Simulation summary

1. PdSe [Fm-3m]: SevenNet-l3i5 (machine-learned potential) ΔE (vs. P42/m phase) 109.5 meV atom⁻¹